crystal; symmetry; theory; remark; mixing energy relative to Nb₃S and Nb₃Se in the Pm3̄n structure [meV/atom]
cubic Nb₁₂SeS₃; Fm3̄; r2SCAN meta-GGA; doubtful: the cell and its end members may not have kept one structure; 3.274